First-principles data

At the vdW-DF3-opt1 level, orthorhombic WCoGe in Pnma shows a cell volume per atom of 13.1 Å3/atom. At the PET-OMat-S (machine-learned potential) level, tetragonal RhCo$_{4}$ in I4/m shows a cell volume per atom of 11.7 Å3/atom. At the PET-OMat-S (machine-learned potential) level, ZrVNi2Si4 in P4mm shows a cell volume per atom of 13.8 Å3/atom. At the GGA-PBEsol level, trigonal ZrMoSi$_{2}$C$_{4}$ in P3m1 (P3m1 order with 10% unlike pairs) shows a cell volume per atom of 12.2 Å3/atom. At the GGA-PBEsol level, orthorhombic RuW$_{3}$Ni$_{2}$Cu$_{2}$Al$_{8}$ in Fmmm shows a cell volume per atom of 13.5 Å3/atom. According to r²SCAN, tetragonal CuAuSn in I4/mmm has a cell volume per atom of 18.1 Å3/atom. At the r²SCAN level, rhombohedral Mg$_{4}$PdCu$_{2}$ in R$\bar{3}$m shows a cell volume per atom of 17.2 Å3/atom. At the EAM (force field) level, trigonal Co$_{3}$AgCu$_{2}$ in P3m1 shows a cell volume per atom of 12.6 Å3/atom. At the PET-OMat-S (machine-learned potential) level, orthorhombic Ta$_{2}$W$_{3}$N$_{5}$ in Amm2 (at 10 GPa) shows a cell volume per atom of 10.3 Å3/atom. According to HSE, BaPd2Ga in Pmmn has a cell volume per atom of 23.8 Å3/atom. According to GGA-PBEsol, monoclinic Mn$_{8}$P$_{2}$Sb$_{5}$As in Cm has a cell volume per atom of 15.5 Å3/atom. At the r²SCAN level, hexagonal Ti$_{2}$CrRuN$_{4}$ in P$\bar{6}$m2 shows a cell volume per atom of 9.3 Å3/atom.